First-principles data

Calculations on Sc2InBi3 (No. 187) with PET-OMat-S (machine-learned potential) yield an E_form of -0.28 eV/atom.
Calculations on PbTiCSn (No. 156) with r2SCAN+rVV10 (remark: doubtful: it includes the strain energy of another functional's geometry) yield an E_form of 0.11 eV/atom.
Calculations on W3MoSe8 (Pmm2) (+1.5% biaxial strain in the (010) plane) with GGA-PBE (remark: doubtful) yield an electron band mass of 0.76 m₀.
Calculations on Sn3GeO8 (Immm) (+2.25% shear strain between [010] and [100]) with HSE06@PBE yield a computed band gap E_g of 2.42 eV.